Calculations on HfO2 (polar orthorhombic, Pca2_1) co-doped with La on 6.25% and Gd on 6.25% of cation sites, with charge-compensating vacancies on 3.12% of the O sublattice (unstressed, a single quasi-random Hf28La2Gd2O62 supercell, uniform P reversal in which polar and spacer layers trade places) with DFT-r2SCAN (remark: not checked against measurements; includes an atom's hop to another site) yield a switching barrier of 61.6 meV per formula unit, an energy of the reversed state relative to the start, with the dopants left in place of 38.0 meV per formula unit and a spontaneous polarization (half the charge switched along c) of 42.5 μC/cm².
With DFT-PBEsol, we obtain for wurtzite-structure GaN with an overall cation-site Sc fraction of 50% and the dopants placed only in every other basal plane (stress-free conditions, Ga24Sc24N48 computational cell, concerted polarization reversal of the whole cell via the layered hexagonal geometry) (remark: not checked against measurements) a switching barrier of 88.0 meV per formula unit and an energy of the reversed state relative to the start, with the dopants left in place of 0.2 meV per formula unit.
Calculations on Ge-substituted Pca2₁ ZrO2, 6.25% of cation sites (film orientation (111), biaxial strain +2%, one Zr30Ge2O64 SQS, switching path: uniform, polar ↔ spacer layer swap) with DFT-PBEsol (remark: not checked against measurements; the polar phase is strongly distorted) yield a switching barrier of 8.7 meV per formula unit, an energy of the reversed state relative to the start, with the dopants left in place of 0.0 meV per formula unit and a spontaneous polarization (half the charge switched along c) of 37.2 μC/cm².
With DFT-PBEsol, we obtain for ZrO2 (polar orthorhombic Pca2₁) doped with Cd on 3.12% of the cation sublattice and charge-balanced by vacancies on 1.56% of O sites (unstressed, a single quasi-random Zr31CdO63 supercell, uniform P reversal in which polar and spacer layers trade places) (remark: not checked against measurements) a switching barrier of 41.5 meV per formula unit, an energy of the reversed state relative to the start, with the dopants left in place of 16.5 meV per formula unit and a spontaneous polarization (half the charge switched along c) of 50.7 μC/cm².
With HSE06 on r²SCAN+rVV10 geometries, we obtain for polar orthorhombic (Pca21) ZrO2 with Mo on 12.5% of the cation sites and compensating vacancies on 6.25% of the cation sites (stress-free, one quasi-random Zr26Mo4O64 cell, lowest unconstrained path found for polarization reversal in 32 formula units) (remark: not checked against measurements) a switching barrier of 3.9 meV per formula unit.
With r²SCAN+rVV10, we obtain for ZrO2 in the polar orthorhombic Pca2_1 structure with Ce replacing 12.5% of the cations, the dopants filling adjacent (001) cation planes of the polar phase in turn (Zr28Ce4O64 cell at zero stress, coherent polarization reversal via the tetragonal structure) (remark: not checked against measurements) a switching barrier of 16.6 meV per formula unit, an energy of the reversed state relative to the start, with the dopants left in place of 0.0 meV per formula unit and a spontaneous polarization (half the charge switched along c) of 46.9 μC/cm².
Calculations on HfO2 in the polar orthorhombic Pca2_1 phase ((001) film, 0% biaxial strain, lowest-barrier unconstrained switching path found, 32 f.u.) with HSE06 on r²SCAN+rVV10 geometries (remark: not checked against measurements) yield a switching barrier of 40.7 meV per formula unit.
With DFT (LDA), we obtain for polar orthorhombic (Pca21) ZrO2 with Y on 6.25% of the cation sites and Nb on 6.25% of the cation sites (stress-free, one quasi-random Zr28Y2Nb2O64 cell, lowest unconstrained path found for polarization reversal in 32 formula units) (remark: not checked against measurements; its saddle is one of uniform reversal) a switching barrier of 26.2 meV per formula unit.
Calculations on HfO2 (polar orthorhombic Pca2₁) doped with Ba on 3.12% of the cation sublattice and charge-balanced by vacancies on 1.56% of O sites (biaxially strained (0%) (111) film, single Hf31BaO63 SQS, coherent polarization reversal through the tetragonal structure) with DFT-PBEsol (remark: not checked against measurements; the tetragonal structure is distorted) yield a switching barrier of 70.9 meV per formula unit, an energy of the reversed state relative to the start, with the dopants left in place of 48.1 meV per formula unit and a spontaneous polarization (half the charge switched along c) of 49.4 μC/cm².
With DFT-r2SCAN, we obtain for the polar o-phase of Hf0.5Zr0.5O2 (Pca2_1) with Sn substituting 6.25% of the cations and 3.12% of the O sites left vacant without charge compensation (stress-free, one Hf15Zr15Sn2O62 SQS, homogeneous ferroelectric reversal, oxygen shifting across the cation planes via the Pbcm phase) (remark: not checked against measurements) a switching barrier of 142.3 meV per formula unit, an energy of the reversed state relative to the start, with the dopants left in place of 2.2 meV per formula unit and a spontaneous polarization (half the charge switched along c) of 67.8 μC/cm².
Calculations on Zn/Ta co-substituted wurtzite GaN with cation-site fractions of 16.7% Zn and 8.33% Ta (zero stress, single Ga36Zn8Ta4N48 SQS, homogeneous polarization switching via the nonpolar h-BN-like phase) with DFT-PBEsol (remark: not checked against measurements) yield a switching barrier of 352.2 meV per formula unit, an energy of the reversed state relative to the start, with the dopants left in place of 1.2 meV per formula unit and a spontaneous polarization (half the charge switched along c) of 131.2 μC/cm².
Calculations on Hf0.5Zr0.5O2 (polar orthorhombic Pca2₁) doped with Mn on 6.25% of the cation sublattice and charge-balanced by vacancies on 3.12% of O sites (zero stress, one Hf15Zr15Mn2O62 SQS supercell, best unconstrained minimum-energy path found for switching 32 f.u.) with HSE06 on r²SCAN+rVV10 geometries (remark: not checked against measurements) yield a switching barrier of 41.7 meV per formula unit.